DFT results

We ran harmonic transition-state theory on RPBE//rev-vdW-DF2 on CH₃N(CH)CH₃(ads) → CH₃N(C)CH₃(ads) + H(ads) on the Cu(111) surface and found that its decadic logarithm of the forward rate coefficient in s⁻¹ at 200 °C is 6.5, its decadic logarithm of the forward rate coefficient in s⁻¹ at 300 °C is 7.7, its decadic logarithm of the forward rate coefficient in s⁻¹ at 400 °C is 8.5 and its log₁₀(k_−1/s⁻¹), reverse step, per site with θ = 1 for each reacting adsorbate, T = 300 °C is 6.7.

We ran r2SCAN-D4//ωB97X-D3(BJ) on the gas-phase dissociation RuCpMe → RuCp + CH3 (remark: not checked against measurements) and found that its BDE(0 K) is 2.90 eV.

When the aqueous equilibrium [Cr(H2O)6]³⁺ + C2H7NO ⇌ [Cr(C2H7NO)(H2O)5]³⁺ + H2O (ligand, in any protonation state: ethanolamine) is calculated with r2SCAN-D4/SMD//B3LYP-D4 with no outer waters (remark: the same calculation in ωB97M-V/SMD missed its lab check; the method's mean absolute error on like measurements is 8.8 log units), the base-10 logarithm of the binding constant K at 25 °C is 12.4.

We ran transition-state theory on HSE06-D3(BJ)//r2SCAN+rVV10 on the reaction PH2* → PH* + H* (decomposition of an adsorbed fragment; the group's H moves to a surface C atom that is two bonds from its site) at two neighbouring atoms of a step's edge (C-PH2 and bare C) on bilayer-stepped 4H-SiC(0001), otherwise H-saturated (2.62 nm² surface cell) (remark: r2SCAN+rVV10 missed its lab check on barriers) and found that its log₁₀ of the first-order rate constant for crossing the barrier from the start of the path, in s⁻¹, at 1100 °C is 11.2, its log₁₀ of the first-order rate constant for crossing the barrier from the start of the path, in s⁻¹, at 1350 °C is 11.5 and its log₁₀ of the first-order rate constant for crossing the barrier from the start of the path, in s⁻¹, at 1600 °C is 11.7.

When the reaction Ir(MeCp)(chd)(g) + 63/2 H2O2(g) → Ir(s) + 12 CO2(g) + 39 H2O(g) (chd: 1,3-cyclohexadiene) is calculated with rev-vdW-DF2 (remark: this method missed its lab check, putting depositions too far uphill), the ΔE_el for the reaction is -98.15 eV, the reaction free energy ΔG(T = 200 °C, p_i = 1 bar for each gas) is -110.78 eV, the reaction free energy ΔG(T = 300 °C, p_i = 1 bar for each gas) is -113.28 eV and the reaction free energy ΔG(T = 400 °C, p_i = 1 bar for each gas) is -115.71 eV.

When the vapor-phase elimination of atomic I from VI₃ to give VI₂ is calculated with ωB97M-V//ωB97X-D3(BJ) (remark: not checked against measurements), the BDE(0 K) is 1.81 eV.

When an O atom (bonded to 3 Hf at 1.99 to 2.23 Å; 6.1 Å into the amorphous HfO2 from the interface) in a stack of Si(001) with an overlayer of HfO₂ is calculated with r2SCAN ΔSCF on HSE06 geometries (remark: atoms' shifts narrowly missed their lab check; one small model of the interface), the O 1s core-level shift with respect to the mean binding energy in the a-HfO₂ interior is 0.23 eV.

When tricarbonyl(1,3-cyclohexadiene)ruthenium adsorbed on amorphous SiO2 with 2.1 OSiMe3 and 2.1 OH per nm² (associative (non-dissociative) adsorption at 0.69 nm⁻²) is calculated with r2SCAN+rVV10 (remark: one small patch, and a learned potential made the glass; the surface is metastable, as it has a lower form), the Bader charge on the adsorbate (net, positive for electron loss) is -0.02 e and the change in vacuum level on adsorption is 0.32 eV.

When a vacancy–H defect pair (V_{O}–Hᵢ) in baddeleyite-type hafnium oxide (charge -2, spin 1/2, on the O site with 4 Hf at a mean 2.20 Å, about C1 symmetry, nucleus: O with 4 Hf at 2.11 to 2.27 Å, 2.27 Å from the atom with the most spin) is calculated with DD-PBE0 on HSE06 geometries (remark: the sign means little, as η is near 1), the electric quadrupole interaction constant eQV_zz/h of O-17 is -0.47 MHz.

When outward diffusion of C at the Ru(10-10) surface (1.4 C atoms/nm², from its most stable site 2.15 to 4.3 Å deep to that up to 2.15 Å deep) is calculated with r2SCAN+rVV10 on rescaled rev-vdW-DF2 geometries, the zero-point-exclusive overall barrier height is 1.62 eV.

We ran rev-vdW-DF2 on a bilayer of α-In2Se3-type Ga2S3 (fourfold side up) on α-In2Se3-type Ga2S3 (fourfold side down) sliding from AbBcA BcAaB to AbBcA CaBbC stacking (atomic planes listed from the bottom, A/B/C for anions and a/b/c for cations) (remark: not checked against measurements) and found that its in-plane lattice constant held at the single-layer value is 3.616 Å.

When tetragonal (P42/nmc) HfO2 with La on 6.25% of the cation sites and Ta on 6.25% of the cation sites (clamped to the polar phase's (001) plane at 0% biaxial strain, in its own lowest orientation, one quasi-random Hf28La2Ta2O64 cell) is calculated with r2SCAN (remark: not checked against measurements; the tetragonal cell is distorted, and is tetragonal only on average), the mean optical dielectric constant is 4.71.